First-principles data

Calculations on monoclinic Au3CuF8 (C2/m) with r²SCAN+D3(BJ) yield a crystal density of 7.847 g cm⁻³, a mean NN distance of 2.008 Å, a cell parameter a of 11.71 Å, a lattice constant b of 5.685 Å, a cell parameter along the c axis of 5.945 Å and an interaxial angle β in the conventional cell of 120.4 deg.

Calculations on orthorhombic Ag3NbSe2Te2 (Cmm2) with DFT-PBEsol yield an ε_s of 7.5.

Calculations on Rb3CdH5 (I4/mcm) (+2.4% biaxial strain in the (001) plane) with DFT (r2SCAN) yield a strain component in the direction normal to (001) of -1.618 %.

With r²SCAN+D3(BJ), we obtain for monoclinic InS3Sb (C2/m) (+0.5% biaxial strain in the (100) plane) a cell parameter a of 18.86 Å, a lattice constant b of 4.004 Å, a cell parameter along the c axis of 6.496 Å, a crystal density of 4.514 g cm⁻³, a mean NN distance of 2.536 Å and a shortest In–neighbor distance in the first coordination shell of 2.544 Å.